{"formula": "CuSbS", "sg": "C2/m", "case": "at 3 GPa", "xc": "DFT-PBEsol", "volume [Å³/atom]": 18.8}
{"formula": "BaPdSb2", "sg": "Cmcm", "xc": "DFT-PBEsol", "formation energy [eV/atom]": -0.84}
{"formula": "Sr6S5Se", "sg": "C2/m", "case": "+2.25% biaxial strain in the (001) plane, other dimensions held", "xc": "MACE-MPA-0 (machine-learned potential)", "lowest optical phonon at the zone centre (negative if imaginary) [cm⁻¹]": 81.92}
{"formula": "potassium sodium copper arsenide KNa3Cu2As2", "sg": "Pm", "xc": "DFT-HSE06", "mean distance from Na to its 15 nearest neighbours [Å]": 3.430, "mean distance from K to its 15 nearest neighbours [Å]": 3.446}
{"formula": "silver copper indium sulfide AgCu2InS4", "sg": "I-42m", "case": "on the lattice of AgCu2GaS4", "xc": "BEEF-vdW", "density of states within about 0.2 eV of the Fermi level [states/eV per atom]": 0.688}
{"formula": "beryllium mercury cadmium telluride BeHgCdTe3", "sg": "Imm2", "case": "on the lattice of BeHgZnTe3", "xc": "DFT-PBEsol", "lowest optical phonon at the zone centre (negative if imaginary) [cm⁻¹]": 13.27}
{"formula": "calcium zinc arsenide CaZn2As2", "sg": "P-3m1", "case": "-3% biaxial strain in the (0001) plane, other dimensions held", "xc": "DFT-PBEsol", "calculated smallest direct gap [eV]": 0.835}
{"formula": "cobalt aluminum gallium germanide Co4AlGa2Ge", "sg": "Pmmm", "xc": "DFT-PBEsol", "net magnetic moment [μB/atom]": 0.20}
{"formula": "intermetallic Pt5Au", "sg": "P4/mmm", "case": "-1.2% biaxial strain in the (001) plane", "xc": "SevenNet-0 (machine-learned potential)", "volume [Å³/atom]": 15.9}
{"formula": "yttrium titanium nitride YTi2N3", "sg": "I4/mmm", "case": "at 1.5 GPa", "xc": "DFT-PBEsol", "remark": "without LO-TO splitting", "highest zone-center phonon frequency [cm-1]": 611}
{"formula": "RbLi2SbBr6", "sg": "R-3", "xc": "DFT-PBEsol", "static dielectric constant": 9.6}
{"formula": "lithium indium yttrium selenide Li2InYSe4", "sg": "P2/m", "xc": "DFT-PBEsol", "remark": "doubtful", "static dielectric constant": 25.7}